DFT results

- C12H18N4O in P-1: r2SCAN+rVV10 electrons per atom (filled shells, N 2p) 3.2, band centre from the valence band top (filled shells, N 2p) -4.19 eV
- Pt4La3As4 in Immm: DFT (r2SCAN) volume 21.4 Å³/atom
- C18H20O2 in P-1: r2SCAN+rVV10 shifted to the HSE06 gap refractive index at long wavelengths 1.75, electronic permittivity 3.06, refractive index at 589 nm 1.79, birefringence at long wavelengths 0.130, birefringence at 589 nm 0.148, Abbe number 26
- YAl in Cmcm: DFT (r2SCAN) resistivity times mean free path along worst axis 28.2 ×10⁻¹⁶ Ω m², spin polarisation of current 36 %
- RuMo2Nb3 in Cmmm: DFT (r2SCAN) interband ε2 (0.5 eV) 69, interband ε2 (0.75 eV) 39, interband ε2 (1 eV) 35, interband ε2 (1.25 eV) 43, interband ε2 (1.5 eV) 54, interband ε2 (2 eV) 33
- Sn3Ru4Nb in I4/mmm: DFT (r2SCAN) volume 16.3 Å³/atom
- PtIrLa2 in P-3m1: DFT (r2SCAN) (remark: metallic, and in good metals electrons carry most of the heat) bulk over shear modulus 3.38, longitudinal sound speed 3.50 km/s, transverse sound speed 1.61 km/s, mean sound speed 1.81 km/s, Debye temperature 183 K, minimum lattice thermal conductivity 0.43 W/(m K)
- VInHgCl6 in C2: r2SCAN+U+rVV10 mean Bader basin volume (Hg) 45.2 Å³, mean Bader basin volume (In) 13.5 Å³, mean Bader basin volume (V) 9.3 Å³, mean Bader basin volume (Cl) 29.8 Å³